Computed values

1. iridium monosilicide (Pnma, no. 62), vanadium on the silicon site: DFT-r2SCAN Bader charge of V 1.37 e, magnetic moment of V 0 μB, relaxation volume 2.7 Å³, shortest V-Ir distance 2.38 Å, shortest V-Si distance 2.77 Å
2. amorphous Ru37Ta37N26 with one Ru atom replaced by V, average over sites: DFT-r2SCAN (remark: a learned potential made the glass) Bader charge of V 0.99 e, Bader volume of V 10.4 Å³, magnetic moment of V 0.7 μB, distance from V to its nearest atom 2.16 Å
3. tantalum mononitride (P-62m, no. 189), vanadium on the tantalum site, lowest-energy inequivalent site: DFT-r2SCAN Bader charge of V 1.24 e, magnetic moment of V 0 μB, relaxation volume -3.1 Å³, shortest V-N distance 1.97 Å
4. molybdenum hemicarbide (Pbcn, no. 60), vanadium on the molybdenum site: DFT-r2SCAN Bader charge of V 1.19 e, magnetic moment of V 0 μB, relaxation volume -2.4 Å³, shortest V-C distance 2.03 Å
5. ditantalum carbide (P-3m1, no. 164), vanadium on the tantalum site: DFT-r2SCAN Bader charge of V 1.07 e, magnetic moment of V 0 μB, relaxation volume -3.8 Å³, shortest V-C distance 2.10 Å
6. TiB2 (P6/mmm), interstitial V: DFT-r2SCAN Bader charge of V 0.52 e, magnetic moment of V 0 μB, relaxation volume 18.4 Å³, shortest V-Ti distance 1.76 Å, shortest V-B distance 2.02 Å